DFT results

AgIn3SnP4 (R3m) by r2SCAN+rVV10 => density 5.08 g/cc, ΔE vs. competing phases 83 meV per atom, atomisation energy per atom 3.36 eV atom⁻¹
KNa2BiF6 (Pmn2_1) by r2SCAN+rVV10 => density 5.04 g/cc, ΔE vs. competing phases 42 meV per atom, atomisation energy per atom 3.96 eV atom⁻¹
AcB2Cl (Immm) by r2SCAN+rVV10 => total magnetic moment per atom 0.00 μB/atom
Ba5In4Te4S7 (Imm2) by DFT-r2SCAN => compression modulus 34 GPa
VSi2O6 (C2/m) by a learned potential, which relaxed it where DFT didn't => MLIP equilibrium volume V0 12.18 Å^3/atom, formation energy ΔEf predicted by a machine-learned interatomic potential (MLIP) for its own relaxed structure -2.909 eV atom⁻¹, ΔE_hull from MLFF-only structural relaxation 45 meV per atom
Ti2MnCo3Sb3 (Imm2) by DFT-PBE => atomic volume 17.0 Å^3/atom
W (Pm-3n) by DFT-r2SCAN => total magnetic moment per atom 0.00 μB/atom
TlI7 (P2/m) by r2SCAN+rVV10 => heat of formation -0.10 eV atom⁻¹